DFT results

hafnium niobium sulfide HfNbS4, 2D slab, at an in-plane biaxial strain of +1% | LDA | work function 5.62 eV
Ga3PAsSb [P3m1], Si substituting for Sb, 1 in 4 | PET-MAD-S 1.6 (machine-learned potential) | ΔE_sub 0.40 eV
CoNi3Si8 [Pm-3m], Au substituting for Ni, 1 in 6 | PBEsol | ΔE_sub 2.59 eV
Nb2AsP [Imm2], neutral As vacancy, under +2% of biaxial strain in the (001) plane ({001} on the underlying tetragonal axes), 36-atom cell | PBE | density of states within about 0.4 eV of the Fermi energy 0.432 states/eV per atom
Ge5C [P-1], V_Ge[0] defect (site 4 of 5), 24 atoms per supercell | WC | density of states within about 0.4 eV of the Fermi energy 0.254 states/eV per atom
ordered W0.5Mo0.5N [Imm2], (100)-oriented surface, film thickness 7.2 Å | PBE | work function 4.44 eV
lutetium gallium oxide LuGaO3 [P6_3cm] | r2SCAN | unit-cell edge length a 5.933 Å | unit cell dimension c 11.62 Å
PdSeS [Pca2_1] | PBEsol | unit-cell edge length a 5.629 Å | b 7.350 Å | unit cell dimension c 5.718 Å | crystal density 6.105 g/cm3 | average nearest-neighbour interatomic distance 2.278 Å | shortest interatomic distance 2.251 Å